NH2/NH-terminated amorphous Si3N4 (4.3 NH2/nm², 4.3 NH/nm²), reaction N-H* + TaCl5 → N-TaCl4* + HCl, in-plane cell area 1.16 nm², pressure of the gas 10 Pa
functional: transition-state theory on rev-vdW-DF2//r2SCAN+rVV10
remark: this method missed its lab check on sticking probabilities; includes a surface proton's move; its edge-sharing tetrahedra may be unusually reactive; one patch of a glass that a learned potential made; the adsorbed by-product has given its proton to another atom; the slab has a lower form
log10 of the net rate per site in s⁻¹ at 150 °C, ignoring competing reactions: 2.9
log10 of the net rate per site in s⁻¹ at 250 °C, ignoring competing reactions: 4.0
log10 of the net rate per site in s⁻¹ at 350 °C, ignoring competing reactions: 4.0
log10 of the net rate per site in s⁻¹ at 450 °C, ignoring competing reactions: 3.9